Simulation summary

formula, space group, functional, remark, result
SbAs2, C2/m, r2SCAN+rVV10, -, ρλ product along the least favorable axis 586 ×10⁻¹⁶ Ω m²
CaMgPd4Sn2, R-3m, r2SCAN, -, bare conduction-electron plasma energy E_p 6.27 eV; smallest principal value of unscreened ħω_p 5.45 eV; lowest bulk plasmon energy 12.26 eV; plasmonic quality factor −ε_1/ε_2 at 633 nm 0.65; total solar absorptance of an opaque surface 35 %; visible light transmittance of a 10 nm film 46 %
orthorhombic SrO3, Aea2, r2SCAN, -, electric field gradient V_zz at Sr -5.32 ×10²¹ V/m²; η of the EFG at Sr 0.42; abs(C_Q) for Sr 39.2 MHz; highest nuclear quadrupole resonance frequency of strontium 6.44 MHz
CaScMg4, F-43m, r2SCAN, -, enthalpy of formation -0.03 eV atom⁻¹
TiSe3, P21/m, r2SCAN+rVV10, -, shear modulus of elasticity 22.8 GPa; modulus of elasticity 57.1 GPa; transverse contraction ratio 0.25; D_calc 5.44 g/cm^3; incompressibility K 34.9 GPa; universal anisotropic index 2.8
YAg(SO4)2, P21/m, r2SCAN shifted to the HSE06 gap, -, zero-frequency electronic refractive index 1.67; ε_inf 2.80; optical constant n at 589 nm 1.69; zero-frequency electronic birefringence Δn(0) 0.045; birefringence (λ = 589 nm) 0.046; reciprocal dispersive power 69
trigonal Ga7Mg2, P-31m, r2SCAN, -, "unscreened plasma frequency 7.94 eV; v_F,rms 12.1 ×10⁵ m/s; λ × ρ_0 9.93 ×10⁻¹⁶ Ω m²; smallest intraband plasma frequency 6.13 eV; max. plasma freq. 8.70 eV; figure of merit ρλ along the optimal transport axis 8.49 ×10⁻¹⁶ Ω m²"
Sr2CaBiO6, R-3, r2SCAN, -, abs(C_Q) for Ca 1.75 MHz; highest nuclear quadrupole resonance frequency of calcium 0.376 MHz; electric field gradient V_zz at Bi 0.50 ×10²¹ V/m²; η of the EFG at Bi 0.00; abs(C_Q) for Bi 5.15 MHz; highest nuclear quadrupole resonance frequency of bismuth 0.858 MHz
Zr3TiCo8, R3m, r2SCAN, -, "zirconium 4d occupation number per atom 3.2; zirconium 4d band centre (filled states only, Fermi level at zero) -2.68 eV; titanium 3d occupation number per atom 2.8; titanium 3d band centre (filled states only, Fermi level at zero) -2.12 eV; cobalt 3d occupation number per atom 7.8; cobalt 3d band centre (filled states only, Fermi level at zero) -2.59 eV"
cubic ReErSr2O6, Fm-3m, r2SCAN, -, absolute local spin moment on Re with SOC included and 4f moments omitted 0.89 μ_B; net spin magnetisation M_spin of the non-4f electrons with SOC 1.94 μB per formula unit
triclinic Ga4In3Mg2, P-1, r2SCAN, -, optical absorption per unit volume of a small spherical particle in water between 400 and 700 nm 5.7 μm²/μm³; optical absorption per unit volume of a small spherical particle in water between 700 and 1350 nm 1.7 μm²/μm³
tetragonal Ni2Sc5Ge, I4/mcm, r2SCAN, -, optical reflectivity R at 450 nm 46 %; optical reflectivity R at 550 nm 50 %; optical reflectivity R at 633 nm 54 %; optical reflectivity R at 650 nm 55 %
tetragonal Pd2NiTa, I4/mmm, r2SCAN, -, "unscreened plasma frequency 4.26 eV; v_F,rms 5.11 ×10⁵ m/s; λ × ρ_0 14.5 ×10⁻¹⁶ Ω m²; smallest intraband plasma frequency 3.98 eV; max. plasma freq. 4.40 eV; figure of merit ρλ along the optimal transport axis 14.0 ×10⁻¹⁶ Ω m²"
rhombohedral OsAg2Br6, R-3, HSE06, -, calculated lowest direct bandgap 1.17 eV
tetragonal Pd3Ni4Co, I4/mmm, r2SCAN, -, local magnetic moment on Co 2.20 μ_B; local magnetic moment on Ni 0.92 μ_B
FeRh5Pt2, I4/mmm, r2SCAN, -, avg. Bader charge (Fe) 0.80 e; avg. Bader charge (Rh) -0.07 e; avg. Bader charge (Pt) -0.22 e
trigonal AlCrV, P3m1, r2SCAN, -, real part of the dielectric constant at a wavelength of 633 nm 14; imaginary relative permittivity (2nk) at 633 nm 21
orthorhombic CuSr2Li7N4, Imm2, r2SCAN, -, avg. Bader charge (Li) 0.85 e; avg. Bader charge (Sr) 1.37 e; avg. Bader charge (Cu) 0.13 e; avg. Bader charge (N) -2.20 e
tetragonal Pt2Mg4Ca, P42/mnm, r2SCAN, -, real part of the dielectric constant at a wavelength of 633 nm -12; imaginary relative permittivity (2nk) at 633 nm 16
rhombohedral Mg8Sr3Na, R3m, r2SCAN, -, real part of the dielectric constant at a wavelength of 633 nm -15; imaginary relative permittivity (2nk) at 633 nm 7.7
tetragonal Al6Ga2Ca, P4/mmm, r2SCAN, -, D(E_F) 0.34 per eV per atom
monoclinic Fe3MnAs4, Pm, r2SCAN, -, fractional change in magnetic moment per fractional change in volume 1.74; incompressibility K 73.7 GPa
orthorhombic Al9Ag2Y3, Immm, r2SCAN, -, 11 component of the elastic stiffness tensor in Voigt notation 157 GPa; 12 component of the elastic stiffness tensor in Voigt notation 57.1 GPa; 13 component of the elastic stiffness tensor in Voigt notation 45.8 GPa; 22 component of the elastic stiffness tensor in Voigt notation 143 GPa; 23 component of the elastic stiffness tensor in Voigt notation 58.2 GPa; 33 component of the elastic stiffness tensor in Voigt notation 156 GPa
tetragonal Zn3Pd2Zr, P4mm, r2SCAN, -, local magnetic moment on Zr 0.37 μ_B
tetragonal Al8IrSc2, P4/mmm, r2SCAN, -, shear modulus of elasticity 73.9 GPa; modulus of elasticity 180 GPa; transverse contraction ratio 0.21; D_calc 4.40 g/cm^3; incompressibility K 105 GPa; universal anisotropic index 0.11
MgPt5Zn4, P4/mmm, r2SCAN, -, real part of the dielectric constant at a wavelength of 633 nm -6.2; imaginary relative permittivity (2nk) at 633 nm 15
monoclinic TiAg2Te3O12, C2/m, r2SCAN, -, shear modulus of elasticity 82.6 GPa; modulus of elasticity 205 GPa; transverse contraction ratio 0.24; D_calc 5.35 g/cm^3; incompressibility K 132 GPa; universal anisotropic index 0.21
rhombohedral yttrium carbodiimide, R-3c, r2SCAN, -, Bader volume averaged over Y sites 13.5 Å³; Bader volume averaged over C sites 7.0 Å³; Bader volume averaged over N sites 20.0 Å³
rhombohedral ZrYSb2, R-3m, r2SCAN+rVV10, -, "unscreened plasma frequency 4.00 eV; v_F,rms 5.36 ×10⁵ m/s; λ × ρ_0 17.6 ×10⁻¹⁶ Ω m²; smallest intraband plasma frequency 3.81 eV; max. plasma freq. 4.09 eV; figure of merit ρλ along the optimal transport axis 16.9 ×10⁻¹⁶ Ω m²"
tetragonal ZnRhNb6, I4/mmm, r2SCAN, -, "niobium 4d occupation number per atom 4.3; niobium 4d band centre (filled states only, Fermi level at zero) -2.02 eV; rhodium 4d occupation number per atom 8.2; rhodium 4d band centre (filled states only, Fermi level at zero) -3.14 eV; zinc 3d occupation number per atom 9.9; zinc 3d band centre (filled states only, Fermi level at zero) -7.38 eV"
cubic Nb4Ba3O12, Im-3m, r2SCAN, "metallic, and in good metals electrons carry most of the heat", electronic thermal conductivity κ_e at 300 K estimated using the Wiedemann-Franz law 39 W/mK; Pugh's ductility index (B/G) 1.68; P-wave velocity V_P 7.52 km s⁻¹; transverse speed of sound 4.33 km s⁻¹; average sound velocity 4.81 km s⁻¹; Debye temperature θ_D 594 K; minimum lattice contribution to the thermal conductivity 1.6 W/mK
tetragonal C7H8N2, I-4, r2SCAN+rVV10, -, m_e* 6.80 m_0